Computed values

Task: estimate the r2SCAN meta-GGA result for HfZrRh2Sb2 (space group R3m).
Answer: mean Hf on-site force constant 189 N/m, mean Zr on-site force constant 188 N/m, mean Rh on-site force constant 185 N/m and mean Sb on-site force constant 181 N/m

Task: estimate the r2SCAN meta-GGA result for Y2InSbO7 (space group Imma, No. 74) (at 300 K).
Answer: frequency at which the normalised accumulated lattice thermal conductivity reaches 50% 64 cm^-1 and frequency at which the normalised accumulated lattice thermal conductivity reaches 90% 263 cm^-1

Q: What does r2SCAN + spin-orbit coupling give for electron transport in Ag2HgGeTe3Se (space group Cm, No. 8) (remark: The undoped crystal's own electrons and holes change the coefficient by 10 μV/K or more up to 10¹⁸ per cm³ at 300 K, up to 10¹⁹ at 600 K and up to 10¹⁹ at 900 K, and the second set's often at heavier doping and lower temperature too. Those values hang on the gap, and on giving electrons and holes the same relaxation time. r2SCAN usually makes a gap too narrow. HSE06 gives these bands a gap of 0.38 eV)?
A: The Seebeck coefficient at 600 K and a carrier concentration of 1e+18 cm⁻³ is -108 uV/K, the Seebeck coefficient at 600 K and a carrier concentration of 1e+19 cm⁻³ is -180 uV/K and the Seebeck coefficient at 600 K and a carrier concentration of 1e+20 cm⁻³ is -122 uV/K.

Task: estimate the r2SCAN+U and HSE06 result for ilmenite-type MnSnO3 (space group R-3).
Answer: ε_inf 3.99, phonon contribution to the static permittivity 8.13, refractive index n 2.00, birefringence magnitude 0.069, optical reflectivity at photon energies below E_g 0.111 and α_e 7.21 Å³ per formula unit

Q: What does r2SCAN meta-GGA give for Hf2O(AsO4)2 (space group C2/m, No. 12)?
A: The wavenumber ν̃ of the most intense IR line is 836 cm^-1, the infrared intensity I_IR of the strongest IR-active phonon is 1547 km/mol, the IR intensity summed over all modes is 11607 km/mol and the wavenumber of the highest-lying longitudinal polar phonon is 1023 cm^-1.

Q: What does r2SCAN meta-GGA give for LaBiO2Se (space group P21/m, No. 11)?
A: The average vibrational frequency of the lanthanum atoms is 133 cm^-1, the average vibrational frequency of the bismuth atoms is 95 cm^-1, the average vibrational frequency of the oxygen atoms is 356 cm^-1 and the average vibrational frequency of the selenium atoms is 108 cm^-1.

Task: estimate the r2SCAN+rVV10 result for K5CuSb2 (space group R-3m, No. 166).
Answer: average vibrational frequency of the potassium atoms 96 cm^-1, average vibrational frequency of the copper atoms 120 cm^-1 and average vibrational frequency of the antimony atoms 83 cm^-1

Task: estimate the r2SCAN+rVV10 result for TaSe2 (space group R-3m, No. 166).
Answer: F_vib including zero-point energy at 50 K 28 meV atom⁻¹, F_vib including zero-point energy at 100 K 24 meV atom⁻¹, F_vib including zero-point energy at 200 K 3 meV atom⁻¹, F_vib including zero-point energy at 298 K -28 meV atom⁻¹, F_vib including zero-point energy at 600 K -168 meV atom⁻¹ and F_vib including zero-point energy at 1000 K -413 meV atom⁻¹

Q: What does r2SCAN+U give for Rb2MnO3 (space group Cmcm, No. 63)?
A: The ω_max is 717 cm^-1, the highest zone-centre LO frequency is 717 cm^-1, the phonon band center is 272 cm^-1, the first-moment Debye temperature is 523 K, the maximum phonon gap is 25 cm^-1 and the ZPVE is 50.7 meV atom⁻¹.

Task: estimate the r2SCAN meta-GGA result for Y5ScN6 (space group C2/m, No. 12).
Answer: ε_s 111

Q: What does r2SCAN meta-GGA give for antifluorite Ca2Si (at 300 K)?
A: The lattice thermal conductivity is 8.9 W/mK, the isotopically pure κ_ph is 9.2 W/mK, the κ_lat (grain size 100 nm) is 5.9 W/mK, the lattice contribution to the thermal diffusivity is 7.0 mm²/s, the constant-volume heat capacity is 1.27 MJ/(m³ K) and the heat-capacity-weighted anharmonic linewidth (% of frequency) is 2.1.

Task: estimate the r2SCAN meta-GGA result for La2SiO4(CO3) (space group P-1, No. 2).
Answer: constant-volume specific heat capacity at 298 K 0.433 J g⁻¹ K⁻¹

Task: estimate the r2SCAN meta-GGA result for ZnIn2O4 (space group Pnma, No. 62).
Answer: effective LO phonon energy ħω_LO 55 meV

Task: estimate the r2SCAN + spin-orbit coupling result for electron transport in HgSnS (space group P21/m, No. 11) (remark: The undoped crystal's own electrons and holes change the coefficient by 10 μV/K or more up to 10²⁰ per cm³ at 300 K, up to 10²⁰ at 600 K and up to 10²⁰ at 900 K, and the second set's often at heavier doping and lower temperature too. Those values, of which some even have their sign reversed, hang on the overlap, and on giving electrons and holes the same relaxation time. r2SCAN can close a real gap. HSE06 gives these bands no gap).
Answer: Seebeck coefficient at 600 K and a carrier concentration of 1e+18 cm⁻³ 48 uV/K, Seebeck coefficient at 600 K and a carrier concentration of 1e+19 cm⁻³ 43 uV/K, Seebeck coefficient at 600 K and a carrier concentration of 1e+20 cm⁻³ -18 uV/K and Seebeck coefficient at 600 K and a carrier concentration of 1e+21 cm⁻³ -71 uV/K

Task: estimate the r2SCAN meta-GGA result for MgGaAlO4 (space group P4122, No. 91).
Answer: powder SHG coefficient 0.00 pm/V and largest nonlinear optical coefficient d with fundamental and second harmonic polarised in the same direction 0.00 pm/V

Task: estimate the r2SCAN+rVV10 result for CsTbCdSe3 (space group Cmcm, No. 63) (at 300 K).
Answer: cubic force at classical thermal amplitudes (% of harmonic) 21, percent 4-phonon contribution to τ⁻¹ of heat-carrying phonons 15 and wave-like tunneling share of κ_L in percent 6